Calculated properties

As4S4TeSe (Imm2, #44), uniaxially strained by -3% along [100]; r²SCAN+D3(BJ); distance from arsenic to the furthest atom in its first coordination sphere: 2.479 Å; average strain perpendicular to the loading direction: 0.055 %
Rb2MgZnF6 (P4/mmm); DFT-PBEsol; unit cell dimension a: 4.082 Å; lattice constant c: 8.165 Å; theoretical density: 4.572 g/cm3; mean distance to the closest neighbouring atom: 2.203 Å; shortest Rb–X distance (X in the first shell): 2.883 Å; distance from rubidium to the furthest atom in its first coordination sphere: 2.890 Å